Simulation summary

PBEsol + Boltzmann transport with a constant mean free path predicts that SrRu4Sb12 (Im-3) (r2SCAN structure) (remark: not checked against measurements) has a three-axis average of the transverse orbital MR at a field-mean free path product of 100 T nm of 4.3 %, a three-axis average of the transverse orbital MR at a field-mean free path product of 1000 T nm of 91 %, a longitudinal orbital MR (three-axis average, field × mean free path = 100 T nm) of 1.7 % and a longitudinal orbital MR (three-axis average, field × mean free path = 1000 T nm) of 21 %. DD-RSH-CAM predicts that O-site C (C_{O}) in LiNbO3-type lithium tantalate (remark: a further charge may be stable) has a most positive stable charge of 4 e and a q_min (lowest stable charge state) of -2 e. harmonic transition-state theory on optB88-vdW//rev-vdW-DF2 gives the elementary step Ta(NH₃)I₂(ad) → TaI₂(ad) + NH₃(ad) on ε-TaN(101̄1) terminated by N atoms (remark: the same calculation in rev-vdW-DF2 missed its lab check on barriers) a log₁₀ of the forward rate constant k_f (s⁻¹) at 200 °C of 1.8, a log₁₀ of the forward rate constant k_f (s⁻¹) at 300 °C of 3.9, a log₁₀ of the forward rate constant k_f (s⁻¹) at 400 °C of 5.4 and a log10(k_rev/s⁻¹) at 300 °C, per site at unit coverages of 2.4. PBE0-D3(BJ)//ωB97X-D3(BJ) predicts that the AsHCl + Cl⁻ channel of DEA to gaseous AsHCl₂ (remark: not checked against measurements) has a thermochemical threshold E_th(0 K) of -0.35 eV. B2GP-PLYP-D3(BJ)//ωB97X-D3(BJ) gives electron-impact cracking of AlCl₃(PH₃) gas to AlCl₃⁺ + PH₃ + 2e⁻ (remark: not checked against measurements) a thermochemical threshold E_th(0 K) of 12.23 eV. PBEsol on r2SCAN geometries gives N-vacancy-assisted migration of N-site Cu in tetragonal N₂TaTi (I4₁/amd) (an ordered alloy) (remark: not checked against measurements) a vacancy–solute binding energy, positive for attraction of 0.66 eV. transition-state theory on optB88-vdW//r2SCAN+rVV10 gives the reaction O-H* + Hf(MeCp)2Me2 → O-Hf(MeCp)Me2* + MeCpH (Hf(MeCp)2Me2 = dimethylbis(methylcyclopentadienyl)hafnium) at a full inhibitor layer of butanethiol (bound by BuSH + OH* → C4H9S* + H2O; 3.3 per nm²) on non-crystalline HfO₂ with 6.7 surface OH groups per square nanometer (1.19 nm² cell, gas at 10 Pa) (remark: not checked against measurements; a higher saddle may lie on the way; a surface atom is drawn up, over an unknown barrier; an unconfirmed saddle; one patch of a glass that a learned potential made; with estimated vibrations) a lg(k/s⁻¹) for the reaction starting from the adsorbed state, 250 °C of -15.7. LDA predicts that a rutile cell of 24 TiO₂ formula units with 2 Ti replaced with Al and 1 O atom removed (lowest arrangement found, stress-free, space group Amm2, the ideal rutile cell's axes a ≤ b) (remark: the same calculation in PBEsol on the r2SCAN+rVV10 structure missed its lab check) has an a-axis high-frequency permittivity ε_∞ of 6.62, an ε_∞ (E ∥ b) of 6.62 and a clamped-ion dielectric constant in the c direction of 8.02. LDA predicts that the tetragonal P42/nmc phase of HfO₂ with Sn on 3.12% of the cation sublattice and charge-uncompensated vacancies on 3.12% of the O sublattice (stress-free, one quasi-random Hf31SnO62 cell) (remark: not checked against measurements; the cell is held, and may deform if free) has a one third of the trace of the optical dielectric tensor of 5.53. ωB97M-V//ωB97X-D3(BJ) predicts that gaseous Si(OMe)3(OtBu) (name: (tert-butoxy)trimethoxysilane) (remark: not checked against measurements) has a vertical ionization energy of 10.10 eV and an adiabatic IP of 9.18 eV. LAK on r2SCAN geometries predicts that an O atom (bonded to 2 Ga and 2 Zn; 3.38 Å from the defect) at an O vacancy (charge 0; the missing O was bonded to 2 Ga and 2 Zn; nearest metals Ga at 1.6 Å, Ga at 1.7 Å, Zn at 2.6 Å, Zn at 2.8 Å and Zn at 3.3 Å) in amorphous Ga-Zn-O with Ga:Zn = 1:2 (remark: such values missed their lab check; a learned potential made the glass; includes a lasting rearrangement of the glass) has a C_Q (e²qQ/h) of ¹⁷O of -2.48 MHz. transition-state theory on r2SCAN+rVV10 gives the reaction HfCp(NMe2)3 → C11H22HfN3* + H* (by C-H scission; HfCp(NMe2)3 = (cyclopentadienyl)tris(dimethylamido)hafnium) at a full inhibitor layer of methanethiol (bound by MeSH → CH3S* + ½ H2; 8.1 per nm²) on clean W(110) surface (1.48 nm² cell, gas at 10 Pa) (remark: not checked against measurements; with estimated vibrations) an Arrhenius activation energy of the surface reaction starting from the adsorbed state at 250 °C of 3.22 eV, a log10 of the forward prefactor in s⁻¹ at 250 °C, with the adsorbed state as the initial state of 8.2, a lg(k/s⁻¹) for the reaction starting from the adsorbed state, 250 °C of -22.8 and a log10 of the reactive sticking coefficient at 250 °C of -35.8. HISS gives oxygen vacancy (V_O) in amorphous InGaZnO₄ quenched at 3 K/ps (168-atom sample no. 6, Fermi level at the conduction band minimum, against ½O2) (remark: a learned potential made the glass; not checked against measurements) an E_form,min + E_mig (long-range), charge +2 of 4.75 eV. rev-vdW-DF2 predicts that SiOCH(CH₃)₂ adsorbed on the silicon-terminated (021) face of the C49 polymorph of TiSi₂ (a axis shortest, b axis longest) has a shortest Si(adsorbate)–Si(surface) bond length of 2.49 Å, a shortest Si–Ti bond length between adsorbate and surface of 2.69 Å, a C-C bond length of the adsorbed species of 1.52 Å, a d(C–O) in the adsorbate of 1.46 Å and a d(O–Si) in the adsorbate of 1.65 Å. ωB97M-V//ωB97X-D3(BJ) predicts that the gas-phase dissociation Rh(OH)3⁺ → Rh(OH)2 + OH⁺ (remark: not checked against measurements) has a D(0 K) of 6.30 eV. RPBE//rev-vdW-DF2 predicts that the reaction Mo((CH3)3CN)2(N(CH3)2)2(g) + 2 SiH4(g) → MoSi2(s) + 2 CH3C(CH2)CH3(g) + 2 CH3NCH2(g) + 3 H2(g) + 2 NH3(g) (remark: this method missed its lab check, putting depositions too far uphill) has a ΔE_rxn (electronic) of -0.39 eV, a Gibbs reaction energy at 200 °C, all gases at 1 bar each of -4.68 eV, a Gibbs reaction energy at 300 °C, all gases at 1 bar each of -5.52 eV and a Gibbs reaction energy at 400 °C, all gases at 1 bar each of -6.36 eV. r2SCAN-D4//ωB97X-D3(BJ) predicts that the gas-phase dissociative electron attachment e⁻ + RhMe(CO)4 → Rh(CO)4⁻ + CH3 (remark: not checked against measurements) has a thermochemical threshold E_th(0 K) of -1.08 eV. ωB97M-V/SMD//B3LYP-D4 predicts that the first transition state in the aqueous cleavage of the Si-O bond of Si(OH)3-OH by water (3 further explicit waters, in pure water, associative path; at this point: Si-O forms) has a Wiberg bond index of the Si–O bond to the leaving group of 0.68, a q_IAO(central Si) of 1.91 e, a q_IAO(leaving O) of -0.94 e and a Wiberg bond index of the forming Si–O bond of 0.22. ωB97M-V//ωB97X-D3(BJ) gives gaseous GeMeI2 (name: diiodo(methyl)germanium) a proportion of I 5p character in the extra electron's orbital in the optimised anion structure of 35 %, a proportion of Ge 4p character in the extra electron's orbital in the optimised anion structure of 31 %, a proportion of Ge 4s character in the extra electron's orbital in the optimised anion structure of 20 %, a proportion of C 2p character in the extra electron's orbital in the optimised anion structure of 9 % and an RMS radius of the excess-electron orbital in the relaxed anion of 2.3 Å. r2SCAN on PBEsol geometries predicts that amorphous Al3Zr (melt-quenched) (remark: a learned potential made the glass) has an approximate fractional Al character of the projected DOS at ε_F of 26 % and an approximate fractional Zr character of the projected DOS at ε_F of 74 %. rev-vdW-DF2 predicts that the CH₃O adsorbate layer on the Si termination of HfSi(210) (axis convention b < c < a) (1.07 nm² cell) (remark: not checked against measurements; the surface itself rearranges; may be far too high, as forms that rebuild the surface were set aside) has a mean energy of formation per adspecies at a surface density of 15.0 nm⁻², relative to CH₄(g), H₂O(g) and H₂(g) of 1.14 eV. dielectric-dependent range-separated hybrid r2SCAN gives N on Se's site beside a vacancy of Se across the layer in free-standing monolayer 2H-MoSe2 a q at E_F = E_VBM + E_g/2 of 0.00 e, a stable charge state, max. of 1 e and a q_min (stable charge states) of -1 e. r2SCAN-D4//ωB97X-D3(BJ) gives gaseous Ru(O)H (name: hydridooxoruthenium) (remark: the doublet is spin-contaminated, so the true gap may differ much) a doublet–quartet electronic energy gap (E_D − E_Q) of 0.41 eV. scalar-relativistic PBE0 predicts that an isolated system of one neutral chlorine atom and one neutral yttrium atom (lowest electronic state found, relative to the separate atoms) (remark: not checked against measurements) has a pair interaction energy at an interatomic distance of 0.2 Å of 11977.8 eV, a pair interaction energy at an interatomic distance of 0.25 Å of 7327.3 eV, a pair interaction energy at an interatomic distance of 0.3 Å of 4791.6 eV, a pair interaction energy at an interatomic distance of 0.35 Å of 3324.5 eV, a pair interaction energy at an interatomic distance of 0.4 Å of 2397.8 eV and a pair interaction energy at an interatomic distance of 0.45 Å of 1716.7 eV.